DFT results

Ag5Al, (11-20)-oriented film, t_film ≈ 9 Å, surface ∥ parent {110}_cubic by HISS → DOS within ~0.2 eV of EF 0.320 states/eV per atom
RhClI2 in C2/m, 2D form, N = 2 layers by r2SCAN+D3(BJ) (remark: doubtful) → harmonic mean of the directional hole effective masses 3.632 m0
(110)-oriented Pt10GeSi4 surface in C2/m, film thickness 10.7 Å by PBEsol → work function 5.1 eV
Sr2Ag2Ga in C2/c by HSE06 → calculated VBM–CBM gap 0.0 eV
WCoNi2 in I4/mmm, (100) surface, 5.2 Å film by HSE06 (remark: doubtful: the cells may be in different spin or electronic states, so their differences needn't come from the stated change) → DOS within ~0.2 eV of EF 0.332 states/eV per atom
In2AlPAs2 in P3m1, point defect Ge_As (site 3 of 4), 1 out of 16 by MS-B86bl (remark: doubtful: the moment doesn't fit the electron count, so bands are partly filled on this k-mesh) → total magnetic moment per cell 0.557 μB, maximum site-projected spin moment 0.113 μB
Ta2SiGe3 in Amm2 by SCAN+rVV10 (remark: doubtful: it includes the strain energy of another functional's geometry) → mixing energy relative to TaGe2 and TaSi2 in the I4/mmm structure 10.83 meV atom⁻¹
Zr4BN3 in Pm-3m, neutral N vacancy, 32-atom cell, from the pure elements by PET-OMat-S (machine-learned potential) → E_f 3.5 eV
(100)-oriented Ag2ClBr surface in Fmm2, film thickness 5.6 Å by HSE06 → calculated VBM–CBM gap 3.2 eV
(100)-oriented TaMo surface in C2/m, film thickness 15.9 Å by HISS (remark: doubtful) → DOS within ~0.2 eV of EF 0.446 states/eV per atom
Fr2Zn2Te3 in C2/m by PET-MAD-S 1.6 (machine-learned potential) → volume 40 Å3/atom
Sc10Ag8TlCd in I4/mmm by PET-MAD-S 1.6 (machine-learned potential) → transverse acoustic velocity vT in polycrystalline form 2.283 km s⁻¹, θD from elastic constants 277.8 K
Bi3ScO6 in R-3 by PBEsol → electron effective mass m* 1.24 m0
In3Al3P5Sb in Cm, neutral point defect V_Al (next to 4 P), relative to the pure elements, supercell of 36 atoms by MACE-MPA-0 (machine-learned potential) → E_f 3.3 eV
Hf6TiN7 in R-3, neutral point defect Ti_Hf, relative to the pure elements, supercell of 28 atoms by LDA (remark: doubtful: it includes the strain energy of another functional's geometry) → E_f 0.3 eV
YAu2Al2 in I4/mmm, (100) surface, 8.2 Å film by r2SCAN (remark: doubtful) → DOS within ~0.2 eV of EF 0.497 states/eV per atom
YAu2 in I4/mmm, (001) surface, 17.9 Å film by HSE06 → DOS within ~0.2 eV of EF 0.438 states/eV per atom
(110)-oriented IrInO4 surface in I41md, film thickness 7.0 Å by PBEsol → work function 6.1 eV
YRhZn3Cd in R3m by PBEsol → transverse acoustic velocity vT in polycrystalline form 2.596 km s⁻¹, θD from elastic constants 338.7 K
Sc8Bi3SbS4 in Fmm2 by r2SCAN → D_calc 5.727 g/cm^3, average nearest-neighbour interatomic distance 2.725 Å, a 7.852 Å, unit cell dimension b 13.12 Å, c-axis length 13.93 Å, mean Sb–neighbor distance (6 nearest neighbors) 2.931 Å
YScAs in P4/nmm by PBEsol → DOS within ~0.2 eV of EF 0.768 states/eV per atom
NbSeSI2 in P-1, 2D form, N = 2 layers by mTASK → electron affinity 3.3 eV
Sn2BO3Cl in P321 by HSE06 → harmonic mean of the directional hole effective masses 0.972 m0
BaNiO2 in Cmcm by HSE06 (remark: doubtful: it includes the strain energy of another functional's geometry) → formation enthalpy -2.0 eV per atom